DFT results

At the PBEsol level, MgScGaO$_{4}$ (space group Imma, orthorhombic) shows a lowest optical phonon at the zone centre (negative if imaginary) of 120.6 cm⁻¹, a mean electronic relative permittivity of 3.912 and a long-wavelength refractive index (mean over directions) of 1.978.
At the PBEsol+U level, Sr$_{2}$CuO$_{3}$ (space group Immm, orthorhombic) (-0.75% uniaxial strain along [010]) shows a density of states within about 0.2 eV of the Fermi level of 0.120 states/eV per atom.